Calculated properties

Fe2NiRu5 (I4/mmm) / r2SCAN+rVV10 / average DOS within approximately ±0.2 eV of the Fermi level: 1.174 states/eV per atom